We ran SevenNet-l3i5+D3(BJ) (machine-learned potential) on monoclinic SrCa₄MgO₆ in C2/m and found that its formation energy from the elements is -2.94 eV per atom.

We ran HSE06 on orthorhombic GeO in Pmn2₁ (remark: doubtful: it includes the strain energy of another functional's geometry) and found that its formation energy from the elements is -1.09 eV per atom. Experimentally, GeO (phase not stated) has a formation enthalpy of -261.9 kJ/mol, or -1.357 eV/atom (298.15 K, brown form).

When monoclinic ordered KTe₀.₅Se₁.₅ in P2₁/c is calculated with MACE-MPA-0 (machine-learned potential), the formation energy from the elements is -0.73 eV per atom.

We ran SOGGA on NaAuCo2O4 in C2/m (remark: doubtful: it includes the strain energy of another functional's geometry) and found that its formation energy from the elements is -0.94 eV per atom.